Simulation summary

Within r2SCAN+rVV10, the reaction Si-O + NH3 → Si-NH2 + H-O of one molecule with one Si-O bond in Si36F8O68 model of FSG (SiOF) containing 7 atom % F (at the TS for cleavage of one typical Si–O bond (length 1.62 Å, Si–O–Si angle 150°, Si center bound to 4 O, departing O to 2 Si)) (remark: the glass is a bond-switching model) is found to have a magnitude of the imaginary frequency with all other glass atoms fixed of 200 cm⁻¹, a Si–O distance for the scissile bond (attacked to departing atom) of 2.52 Å, a Si–N distance (attacked atom to the molecule's N) of 1.84 Å, a N–H distance (N from the molecule, H the transferred atom) of 1.10 Å and a distance between the leaving-group oxygen and the transferring hydrogen of 1.46 Å.
The reaction Si-O + H2O → Si-OH + H-O of one molecule with one Si-O bond in amorphous SiOCN with 11% H (modelled as Si40O40N18C10H14) (at one 1.65 Å bond picked for a low transition state, with the attacked Si bonded to 2 O and 2 N, and the leaving O to 2 Si at an angle of 134° to the bond, at the transition state) was studied in r2SCAN+rVV10 (remark: the glass is a bond-switching model), where its magnitude of the imaginary frequency with all other glass atoms fixed equals 713 cm⁻¹, its Si–O distance for the scissile bond (attacked to departing atom) equals 1.98 Å, its Si–O distance (attacked atom to the molecule's O) equals 1.83 Å, its O–H distance (O from the molecule, H the transferred atom) equals 1.17 Å and its distance between the leaving-group oxygen and the transferring hydrogen equals 1.26 Å.